DFT results

| compound | space group | system | theory | result |
|---|---|---|---|---|
| SnAs2 | P-3m1, no. 164 | - | r2SCAN | formation enthalpy 0.12 eV per atom |
| Mn4AgAu | P4/mmm, no. 123 | - | r2SCAN | cell volume per atom 15.7 Å³/atom |
| IrSi (iridium monosilicide) | P2_13, no. 198 | - | r2SCAN | net magnetization 0.00 μB/atom |
| Li5Mg2Rh2As3 | P3m1, no. 156 | - | PBE | net magnetization 0.00 μB/atom |
| Tl2AgCuTe2 | P4/nmm | - | r2SCAN+rVV10 | net magnetization 0.00 μB/atom |
| Ni2MnCl6 | P-31m | - | r2SCAN+rVV10 | net magnetization 0.00 μB/atom |
| CsInSnS4 | P21/m | - | PBE | cell volume per atom 30.4 Å³/atom |
| BeBrF | C2/c, no. 15 | - | r2SCAN+rVV10 | calculated density 2.93 g cm⁻³; crystal binding energy relative to isolated atoms 4.39 eV per atom |
| Cu4IBr2Cl | Pm, no. 6 | - | r2SCAN+rVV10 | formation enthalpy -0.33 eV per atom |
| BaCuGe2O6 | P-4, no. 81 | - | r2SCAN | maximum on-site magnetic moment 0.66 μ_B; magnetisation μ0M 0.00 T; lowest energy among non-FM spin configurations, referenced to FM -4 meV per magnetic atom |
| UReB3 | P6_3/mmc, no. 194 | - | PBE | net magnetization 0.00 μB/atom |
| Hf3ZrTiZn4 | I4mm, no. 107 | without spin polarization | r2SCAN | bulk elastic modulus 121 GPa |